Simulation summary

| Compound | Space group | Case | Method | Remark | Result | experiment |
|---|---|---|---|---|---|---|
| GeBr2F2 | C2/c | - | r2SCAN+rVV10 | - | density ρ 3.74 g/cm³; formation energy with respect to competing phases 19 meV per atom; crystal binding energy relative to isolated atoms 3.36 eV/atom | - |
| radium lutetium oxide Ra3Lu4O9 | R-3 | (01-12)-oriented surface | r2SCAN | - | ionisation energy 3.96 eV | - |
| Cs2Rh2Sn | R-3m | - | r2SCAN+rVV10 | - | density ρ 4.84 g/cm³; crystal binding energy relative to isolated atoms 3.41 eV/atom; electronic density of states at the Fermi level N(EF) 0.756 per eV per atom | - |
| Zn2SiS4(001) slab | I-4 | - | r2SCAN | may be polar | surface energy γ 1.26 J m⁻² | - |
| LiTiGa6 intermetallic | P4/mmm | - | r2SCAN | - | formation enthalpy -0.23 eV/atom | - |
| thallium yttrium oxide TlY3O6 | R-3 | - | r2SCAN | - | density ρ 6.29 g/cm³; formation energy with respect to competing phases 30 meV per atom; crystal binding energy relative to isolated atoms 6.22 eV/atom | - |
| bismuth mercury oxide Bi2HgO4 | C2/m | - | r2SCAN | - | net magnetization 0.00 μB per atom | - |
| Cd2ZnSe2S | Imm2 | temperature: 300 | HSE06 | - | lattice thermal conductivity along the most conductive direction at room temperature from the Boltzmann transport equation with HSE06 7.75 W/(m·K); κL,avg (300 K, isotopically pure, BTE, HSE06) 7.75 W/(m·K); HSE06-BTE ratio of four-phonon to total scattering for heat-conducting modes at room temperature 18.4 %; phonon mean free path at which the normalized cumulative κL reaches 0.5 (BTE with HSE06, T = 300 K) 233.1 nm; HSE06 lattice thermal conductivity in the a direction at room temperature from the phonon BTE 7.72 W/(m·K); phononic thermal conductivity κph parallel to the crystallographic b axis at room temperature from the BTE at the HSE06 level 7.33 W/(m·K) | - |
| holmium aluminum germanide HoAlGe | Cmcm | - | rev-vdW-DF2 | - | density ρ 7.37 g/cm³; formation energy with respect to competing phases -32 meV per atom; electronic density of states at the Fermi level N(EF) 0.27 per eV per atom | - |
| copper beryllium gallium telluride CuBe2GaTe4 | I-4 | (103)-oriented surface | r2SCAN+rVV10 | - | surface energy γ 0.65 J m⁻² | - |
| strontium tin arsenide Sr5Sn2As6 | Pbam | - | G0W0 with spin-orbit coupling | - | calculated electronic band gap 0.88 eV | - |
| Fe3CoAl4 intermetallic | P4/mmm | - | r2SCAN | - | density ρ 5.66 g/cm³; formation energy with respect to competing phases 15 meV per atom; crystal binding energy relative to isolated atoms 4.44 eV/atom; electronic density of states at the Fermi level N(EF) 0.23 per eV per atom | - |
| CaCoSi2 | P21/m | (100) surface, no spin | r2SCAN | - | surface energy γ 1.11 J m⁻² | - |
| V2WMo | Fm-3m | - | r2SCAN | - | rms group velocity of electrons at the Fermi energy 6.80 10⁵ m/s; ωp,a 7.74 eV; unscreened plasma frequency along b 7.74 eV; Drude plasma frequency for E ∥ c 7.74 eV | - |
| chalcopyrite InLiTe2 | - | - | HSE06 | - | calculated minimum direct band gap 2.26 eV | band gap 1.5 eV (tetragonal, direct) |
| zirconium sulfide ZrS2 | P-3m1 | - | phonons at Γ and the response to a field (r2SCAN+rVV10) | - | DC dielectric constant specified in the AMSET settings 30.1; effective polar phonon frequency in energy units 43 meV | - |